| compound | functional | remark | thermodynamic threshold energy at 0 K [eV] |
|---|---|---|---|
| the gas-phase dissociative ionization e⁻ + WO → W + O⁺ + 2 e⁻ | CCSD(T)//ωB97X-D3(BJ) | not checked against measurements; some of this molecule's thresholds have a large triples correction; includes a large, rough spin-orbit shift; a ground state's spin is unsure | 20.91 |
| production of OAc⁻ plus TaCl4 by dissociative attachment of a free electron to vapor-phase TaCl4(OAc) | ωB97M-V//ωB97X-D3(BJ) | not checked against measurements | 1.09 |
| reaction RhF(CO)3(g) + e⁻ → Rh(CO)3⁺(g) + F(g) + 2e⁻ | CCSD(T)//ωB97X-D3(BJ) | not checked against measurements | 11.77 |
| gas-phase dissociative attachment (e + W(C6H6)(CO)3 → CO + W(C6H6)(CO)2⁻) | ωB97M-V//ωB97X-D3(BJ) | not checked against measurements | 1.12 |
| gas-phase dissociative ionization e⁻ + WF5(OEt) → WF4(OEt) + F⁺ + 2 e⁻ | PBE0-D3(BJ)//ωB97X-D3(BJ) | not checked against measurements | 22.35 |
| the gas-phase dissociative ionization e⁻ + Mo(NtBu)(NMe2) → Mo(NMe2)⁺ + NtBu + 2 e⁻ | B2GP-PLYP-D3(BJ)//ωB97X-D3(BJ) | not checked against measurements | 11.21 |
| gas-phase ion-pair formation e⁻ + Hf(vinyl)Cl3 → Hf(vinyl)Cl2⁺ + Cl⁻ + e⁻ | B2GP-PLYP-D3(BJ)//ωB97X-D3(BJ) | not checked against measurements | 8.70 |
| the gas-phase dissociative ionization e⁻ + GeMe2Cl → GeMe2 + Cl⁺ + 2 e⁻ | ωB97M-V//ωB97X-D3(BJ) | not checked against measurements; a structure keeps a stray imaginary mode | 16.09 |